Task: estimate the DFT (PBEsol) result for Ba2LaSbO6 (space group Fm-3m).
Answer: lowest optical phonon at the zone centre (negative if imaginary) -123.1 cm⁻¹

Task: estimate the MACE-MPA-0 (machine-learned potential) result for tetragonal MnNiCu (space group I4mm).
Answer: lowest optical phonon at the zone centre (negative if imaginary) 192.2 cm⁻¹

Task: estimate the r2SCAN meta-GGA result for full-Heusler TaFe₂Al (space group Fm3̄m) (+0.8% equibiaxial strain in (110)).
Answer: lowest optical phonon at the zone centre (negative if imaginary) 215.6 cm⁻¹, mean lattice thermal conductivity at 300 K 31.27 W/(m K) and mean lattice thermal conductivity at 300 K with a single isotope of each element 31.73 W/(m K)

Task: estimate the HSE06 hybrid DFT result for rhombohedral CaCu₄As₂ (space group R3̄m).
Answer: lowest optical phonon at the zone centre (negative if imaginary) 67.70 cm⁻¹

Q: What does DFT (PBEsol) give for orthorhombic CaTi₂O₅ (space group Pmmn)?
A: The lowest optical phonon at the zone centre (negative if imaginary) is 78.25 cm⁻¹, the mean lattice thermal conductivity at 300 K is 5.122 W/(m K) and the mean lattice thermal conductivity at 300 K with a single isotope of each element is 5.155 W/(m K).

Task: estimate the DFT (PBEsol) result for orthorhombic TiNbSi₄C₆ (space group Pmm2).
Answer: lowest optical phonon at the zone centre (negative if imaginary) 98.57 cm⁻¹

Q: What does r2SCAN meta-GGA give for tetragonal MnSnAl (space group P4₂/mmc) (remark: doubtful)?
A: The lowest optical phonon at the zone centre (negative if imaginary) is 29.63 cm⁻¹.

Q: What does r2SCAN meta-GGA give for tetragonal BaMg₆In₂ (space group P4/mmm)?
A: The lowest optical phonon at the zone centre (negative if imaginary) is 64.61 cm⁻¹.